First-principles data

## β-Si₃N₄, substitutional Pt on the Si site, dopant-favourable growth limit, (Δμ_Pt, Δμ_Si) = (-0.35, -1.6) eV with respect to the elements
r²SCAN with HSE06 band edges results
remark: an unsure finite-size correction; not checked against measurements
E_form at the VBM (q = -3): 17.01 eV
E_form at the VBM (q = -4): 21.39 eV

## t-Te, C interstitial, under the most favourable growth conditions for the dopant, Δμ_C = 0 eV relative to the elemental phase
r²SCAN+rVV10 with HSE06 band edges results
remark: an unsure finite-size correction; a lower state may be missing; the defect may not keep this charge in a larger cell; not checked against measurements
E_form at the VBM (q = +4): 4.95 eV
E_form at the VBM (q = +3): 4.57 eV

## 2H-WSe₂ (space group No. 194), substitutional Ge on the W site, Δμ_i = 0 for all elements, relative to the elemental phases
HSE06 results
remark: a lower state may be missing; a hybrid suits this metal reservoir poorly; not checked against measurements
E_form at the VBM (q = +1): 4.55 eV
E_form at the VBM (q = 0): 4.71 eV

## FeSi-type RuSi, Cu interstitial, under the most favourable growth conditions for the dopant, Δμ_Cu = 0 eV relative to the elemental phase
r²SCAN with HSE06 band edges results
remark: an unsure finite-size correction; a lower state may be missing; not checked against measurements
E_form at the VBM (q = +1): 3.12 eV
E_form at the VBM (q = 0): 3.61 eV
formation energy ΔE_f with the Fermi level at the center of the bandgap: 3.49 eV

## alpha-Ga₂O₃ (space group No. 167), Mg interstitial, under the most favourable growth conditions for the dopant, Δμ_Mg = -3.07 eV relative to the elemental phase
r²SCAN with HSE06 band edges + a hydrogenic model with r²SCAN's band mass results
remark: a lower state may be missing; not checked against measurements
E_form at the VBM (q = +1): 0.75 eV
E_form at the VBM (q = 0): 5.37 eV

## 2H-MoS2 (space group P63/mmc), Si on S's site, with the pure elements as reservoirs
HSE06 results
remark: not converged with the cell's size; not checked against measurements
E_form at the VBM (q = 0): 3.34 eV

## HfZrO₄ (hafnium zirconium oxide) (space group No. 4), substitutional La on the Zr site, atomically ordered alloy, growth limit most favourable to defect formation, lanthanum and zirconium chemical potentials of -8.08 and -9.04 eV, respectively, measured from the elements
r²SCAN with HSE06 band edges results
remark: not checked against measurements
E_form at the VBM (q = +1): 2.65 eV
E_form at the VBM (q = -1): 3.60 eV
formation energy ΔE_f with the Fermi level at the center of the bandgap: 0.75 eV

## wurtzite CdS (space group No. 186), Zn interstitial, under the most favourable growth conditions for the dopant, Δμ_Zn = -0.38 eV relative to the elemental phase
r²SCAN+rVV10 with HSE06 band edges results
remark: a lower state may be missing; not checked against measurements
E_form at the VBM (q = +2): -1.24 eV
E_form at the VBM (q = 0): 2.43 eV

## ScAl₇N₈ (scandium aluminum nitride) (space group No. 8), C interstitial, chemically ordered alloy, growth conditions giving the lowest formation energy, Δμ(C) = 0 eV with respect to elemental C
r²SCAN with HSE06 band edges results
remark: a lower state may be missing; an unsure finite-size correction; not checked against measurements
E_form at the VBM (q = +4): -2.09 eV
E_form at the VBM (q = +3): -1.06 eV
E_form at the VBM (q = -4): 24.35 eV

## ZrO2 (space group Pca21), Ge on Zr's site, in the growth that favours it most, with chemical potentials relative to the elements of -3.51 eV for Ge and -8.99 eV for Zr
r²SCAN with HSE06 band edges results
remark: not checked against measurements
E_form at the VBM (q = +2): -0.30 eV
E_form at the VBM (q = 0): 1.47 eV
E_form at the VBM (q = -1): 5.53 eV
E_form at the VBM (q = -2): 9.08 eV
formation energy ΔE_f with the Fermi level at the center of the bandgap: 1.47 eV

## tetragonal MgF₂, Si interstitial, Δμ_i = 0 for all elements, relative to the elemental phases
HSE06 results
remark: a lower state may be missing; not checked against measurements
E_form at the VBM (q = -2): 24.94 eV
E_form at the VBM (q = -3): 34.35 eV

## anatase TiO₂ (space group No. 141), substitutional La on the Ti site, dopant-favourable growth limit, (Δμ_La, Δμ_Ti) = (-8.42, -7.8) eV with respect to the elements
r²SCAN with HSE06 band edges results
remark: not converged with the cell's size; not checked against measurements
E_form at the VBM (q = +3): 1.51 eV
E_form at the VBM (q = +2): 3.47 eV
E_form at the VBM (q = +1): 3.73 eV
E_form at the VBM (q = 0): 4.74 eV
E_form at the VBM (q = -1): 5.80 eV
formation energy ΔE_f with the Fermi level at the center of the bandgap: 3.99 eV

## MgAl2O4 spinel (space group Fd-3m), interstitial Cr, in the growth that favours it most, with chemical potentials relative to the elements of 0 eV for Cr
r²SCAN with HSE06 band edges results
remark: a lower state may be missing; not checked against measurements
E_form at the VBM (q = +2): -2.87 eV
E_form at the VBM (q = +1): 2.25 eV
E_form at the VBM (q = 0): 8.71 eV
E_form at the VBM (q = -1): 15.80 eV

## zinc-blende GeSi (space group F-43m), Ga on Ge's site, in the growth that favours it most, with chemical potentials relative to the elements of 0 eV for Ga and 0 eV for Ge
r²SCAN with HSE06 band edges results
remark: not checked against measurements
E_form at the VBM (q = -1): 0.76 eV
formation energy ΔE_f with the Fermi level at the center of the bandgap: 0.21 eV

## tetragonal TiBaO₃, substitutional Ru on the Ba site, dopant-favourable growth limit, (Δμ_Ru, Δμ_Ba) = (0, -5.08) eV with respect to the elements
r²SCAN with HSE06 band edges results
remark: the perfect host is probably unstable at 0 K; not checked against measurements
E_form at the VBM (q = +5): -4.02 eV
E_form at the VBM (q = +4): -4.08 eV
E_form at the VBM (q = +3): -2.50 eV
E_form at the VBM (q = +2): -1.50 eV
E_form at the VBM (q = +1): 0.45 eV
E_form at the VBM (q = 0): 2.74 eV

## B-Ta₂O₅, substitutional Sr on the Ta site, dopant-favourable growth limit, (Δμ_Sr, Δμ_Ta) = (-7.14, -8.07) eV with respect to the elements
r²SCAN with HSE06 band edges results
remark: not converged with the cell's size; not checked against measurements
E_form at the VBM (q = +3): 4.13 eV
E_form at the VBM (q = +2): 5.09 eV
E_form at the VBM (q = +1): 5.46 eV
E_form at the VBM (q = 0): 7.06 eV
E_form at the VBM (q = -1): 8.02 eV
E_form at the VBM (q = -2): 10.17 eV